- (SCl2)(POCl3) (P2_1/m): r²SCAN+rVV10 density 2.11 g/cc, energy relative to competing phases 48 meV per atom, cohesive energy 2.87 eV/atom
- BaAcScHfO6 (I-4): r2SCAN density 8.00 g/cc, cohesive energy 7.02 eV/atom
- BiSbIBr (C2/m): r²SCAN+rVV10 density 6.23 g/cc, energy relative to competing phases 25 meV per atom, cohesive energy 2.49 eV/atom
- Ag2VO4 (C2/m): r2SCAN density 5.77 g/cc, energy relative to competing phases 34 meV per atom, cohesive energy 4.46 eV/atom